transition-state theory on HSE06-D3(BJ)//r²SCAN+rVV10 gives SiCl4 adsorbed on amorphous SiO2 with 4.1 OH per nm² (1.45 nm² cell, gas at 10 Pa) (remark: not checked against measurements; one patch of a glass that a learned potential made; the reference surface relaxed to a lower form; the slab has a lower form) a log10 of the equilibrium fractional coverage by the intact molecule at 250 °C, ignoring reactions of -5.3.